In the lab, As1 La1 (Fm-3m) shows a bulk modulus of 92 GPa. Within SevenNet-0 (machine-learned potential), As1 La1 in P6_3/mmc (starting from the wurtzite structure) is found to have a bulk modulus of 43 GPa. Fe3 Hf1 in R-3m was studied in r2SCAN (remark: doubtful), where its lattice constant a equals 5.533 Å and its lattice constant c equals 19.16 Å.